First-principles data

Compound & Symmetry & System & Theory & Vertical distance above the unrelaxed terrace plane [angstrom] & d$_{min}$(H-Ti) [angstrom] \\
\hline
TiN (titanium nitride) & Fm$\bar{3}$m & atomic hydrogen adsorbed on the (100) surface, stepped (501) surface without reconstruction, 10.5 Å terraces, step edges parallel to [010], one H for every 8.4 Å of step, at the terrace center and 1-fold coordinated by terrace Ti & DFT (PBEsol) & 1.82 & 1.77 \\